Crystal; Case; Functional; Remark; Core-level Hf 4f7/2 binding energy (from the vacuum level of the adsorbate-free surface, calibrated to one measured line) [eV]
bare monoclinic HfO2(-111); "surface Hf atom (bonded to 6 O, and to Cl of the adsorbate; 0.9 Å below the adsorbate-free surface's top heavy atom; one of 3 alike) beside intact adsorbed Si2Cl6, coverage 0.76 per nm²"; HSE06 ΔSCF on r2SCAN+rVV10 geometries; "its lab check passed, but had no case like this; its calibration, in a metal, may not carry over; at best metastable, as a reacted form is lower; less sure for a transition metal in a compound"; 21.75